1. zinc-blende GaAs (space group F-43m), interstitial Ta, charge +1, spin 1, about C3v symmetry, nucleus: As with 4 Ga at 2.47 to 2.55 Å and 1 Ta at 2.83 Å, 2.83 Å from the atom with the most spin, mean of 3 alike: HSE06 (remark: the isotropic part lacks core polarization; in a test radical the isotropic part was over 25% off the all-electron value) ⁷⁵As isotropic hfcc -1.01 MHz, axial hyperfine interaction parameter b for ⁷⁵As (where A∥ = a + 2b) 16.5 MHz